Simulation summary

Crystal, Case, Method, Remark, Result
lone potassium atom on a free-standing one-layer 1T-TiS2 membrane with one missing S atom in the top face, "adsorption minimum, atom coming from beneath the sheet", r2SCAN+rVV10, -, Bader charge of K 0.90 e; Hirshfeld magnetic moment of K 0.00 μ_B; total spin moment M_tot 3 μ_B; shortest potassium–sulfur distance 3.07 angstrom
one K atom on free-standing pristine monolayer h-BN, where it lands, r2SCAN+rVV10, -, Bader charge of K 0.17 e; Hirshfeld magnetic moment of K 0.76 μ_B; total spin moment M_tot 1 μ_B; shortest potassium–nitrogen distance 3.54 angstrom; shortest potassium–boron distance 3.56 angstrom
excess K atom in borophosphosilicate glass with B/Si = 3/14 and P/Si = 2/14, "total charge +1, sample mean over the set of cells", r²SCAN, the glass is a bond-switching model, "K Bader charge, transition-state configuration of migration 0.89 e; total spin moment at the transition state (TS) of the hop 0 μ_B; nearest-neighbour distance of K at the migration saddle point 2.48 angstrom; transition-state strain energy of the glass matrix for migration 0.86 eV"
interstitial K in amorphous CaMgSi2O6, "total charge +1, sample mean over the set of cells", r²SCAN, a learned potential made the glass, "K Bader charge, transition-state configuration of migration 0.85 e; total spin moment at the transition state (TS) of the hop 0 μ_B; nearest-neighbour distance of K at the migration saddle point 2.46 angstrom; transition-state strain energy of the glass matrix for migration 2.96 eV"
"one K atom on unsupported monolayer 1H-MoS2 with a 21.8° tilt boundary of pentagon-heptagon pairs, S-S bonded", adatom at its binding site, r2SCAN+rVV10, -, Bader charge of K 0.90 e; shortest potassium–sulfur distance 3.11 angstrom
"K_i in CDO (SiCOH), CH3/Si = 2/3", "net charge +1, mean of per-cell minimum-energy sites", r²SCAN, the glass is a bond-switching model, Bader charge of K 0.91 e; total spin moment M_tot 0 μ_B
K adatom on free-standing graphene with a divacancy having 4 edge C atoms substituted by O, adatom at its binding site, r2SCAN+rVV10, -, Bader charge of K 0.92 e; shortest potassium–oxygen distance 2.63 angstrom
interstitial K in amorphous TiO2, "total charge +1, sample mean over the set of cells", r²SCAN, a learned potential made the glass, "K Bader charge, transition-state configuration of migration 0.81 e; total spin moment at the transition state (TS) of the hop 0 μ_B; nearest-neighbour distance of K at the migration saddle point 2.33 angstrom; transition-state strain energy of the glass matrix for migration 2.49 eV"